Simulation summary

Formula, Space group, Theory, Optical dielectric constant, RI, Birefringence magnitude, sub-bandgap reflectance, Optical polarizability [Å³ per formula unit], lab value
BaCuAs, P-6m2, HSE06, 10.3, 3.21, 0.462, 0.276, 13.3, -
AgO, I41/a, HSE06, 11.0, 3.31, 0.759, 0.288, 4.93, -
CuAu-ordered CuAlS₂, -, HSE06, 5.43, 2.33, 0.054, 0.160, 10.4, "CuAlS2 (chalcopyrite, I-42d): refractive index 2.4"
Ca(N2H4)2(BH4)2, C2/m, HSE06, 2.57, 1.60, 0.036, 0.054, 14.8, -